{"formula": "monoclinic hafnium dioxide", "sg": "#14", "case": "complex formed by Hf-site Ti and the H interstitial, charge 0, spin 1/2, about C1 symmetry, nucleus: O with 1 Ti at 2.09 Å and 3 Hf at 2.12 to 2.22 Å, 2.09 Å from the atom with the most spin", "xc": "r²SCAN on HSE06 geometries", "remark": "in a test radical the isotropic part was over 25% off the all-electron value", "¹⁷O Fermi contact term [MHz]": -1.07, "¹⁷O anisotropic hfi parameter (A∥ − a)/2 [MHz]": -3.78}
{"formula": "low quartz (silicon dioxide)", "case": "complex formed by Si-site As and Si-site Mg, charge 0, spin 1/2, about C1 symmetry, nucleus: O with 1 Si at 1.61 Å and 1 Mg at 1.90 Å, with the most spin", "xc": "HSE", "remark": "HSE06, which gave the structure, may spread the hole too far", "¹⁷O Fermi contact term [MHz]": -34.5, "¹⁷O anisotropic hfi parameter (A∥ − a)/2 [MHz]": -89.0, "¹⁷O quadrupolar coupling constant CQ [MHz]": -9.45, "quadrupole asymmetry parameter": 0.75, "atomic spin population (Voronoi partitioning) [electrons]": 0.572, "s-orbital spin population in the atom's PAW sphere [electrons]": 0.008}